- isolated slab with 6 metal-atom layers built from bulk Fm-3m ZrO2 in the (100) orientation, 2 H2O(ads) per side per cell, cell area 26 Å²: HSE06 on r2SCAN+rVV10 geometries (remark: the same calculation in r2SCAN+rVV10 missed its lab check; the film left that phase as it relaxed, and what it became depends on the search; the bare film was held to its symmetry) E_ads per H2O on the clean slab (negative if exothermic) -2.086 eV
- polar o-phase (Pca21) Hf0.5Zr0.5O2 (011) film with 8 layers of metal ions and vacuum on both sides, polarization along c, alternating Hf and Zr planes, 3 O per 37 Å² cell on each surface replaced by 2 F each: PBEsol on r2SCAN+rVV10 geometries (remark: not checked against measurements; includes the effect of the field from its faces' net charge; the bare film is only metastable) reaction energy relative to the bare film per O replaced by 2 F, consuming HF and releasing H2O (negative if favorable) -1.840 eV
- a free-standing (011) film of 8 cation layers cut from polar orthorhombic (Pca21) HfO2, polar axis c, with 3 × (O replaced by NH) on each face per 37 Å² cell: PBEsol on r2SCAN+rVV10 geometries (remark: not checked against measurements; includes the effect of the field from its faces' net charge; the bare film is only metastable; it may have no barrier to the lower form; only metastable) reaction energy relative to the bare film per O replaced by NH, with NH3 consumed and H2O released (negative if favorable) 0.865 eV